Calculated properties

Task: estimate the r2SCAN+rVV10 result for the PtTe2/PtSe2 vdW heterojunction.
Answer: E_b 15.3 meV Å⁻², van der Waals gap 3.52 Å and interface dipole -0.187 eV

Task: estimate the r2SCAN+rVV10 result for SnSe on PtSeS (remark: unreliable, as it has next to no gap).
Answer: E_b 21.6 meV Å⁻², van der Waals gap 3.12 Å and interface dipole -0.535 eV

Task: estimate the r2SCAN+rVV10 result for the GaGeTe/MoSi2N4 vdW heterojunction.
Answer: E_b 16.6 meV Å⁻², van der Waals gap 3.61 Å and interface dipole 0.0396 eV

Task: estimate the r2SCAN+rVV10 result for the MgI2/SnS vdW heterojunction.
Answer: E_b 11.5 meV Å⁻², van der Waals gap 3.86 Å and interface dipole -0.128 eV

Q: What does r2SCAN+rVV10 give for the YOBr/arsenene vdW heterojunction?
A: The E_b is 10.5 meV Å⁻², the van der Waals gap is 3.61 Å and the interface dipole is -0.123 eV.

Q: What does r2SCAN+rVV10 give for the CdCl2/CdPSe3 vdW heterojunction?
A: The E_b is 10.1 meV Å⁻², the van der Waals gap is 3.47 Å and the interface dipole is -0.0765 eV.

Task: estimate the r2SCAN+rVV10 result for the Mo0.5W0.5S2/MoSTe vdW heterojunction.
Answer: E_b 18.0 meV Å⁻², van der Waals gap 3.66 Å and interface dipole 0.108 eV

Q: What does r2SCAN+rVV10 give for the PtSe2/ZrNCl vdW heterojunction?
A: The E_b is 12.7 meV Å⁻², the van der Waals gap is 3.44 Å and the interface dipole is 0.100 eV.

Task: estimate the r2SCAN+rVV10 result for the PtTeSe/WSeS vdW heterojunction.
Answer: E_b 16.1 meV Å⁻², van der Waals gap 3.31 Å and interface dipole 0.0537 eV

Task: estimate the r2SCAN+rVV10 result for GaTe on MoSe2.
Answer: E_b 14.4 meV Å⁻², van der Waals gap 3.68 Å and interface dipole -0.0729 eV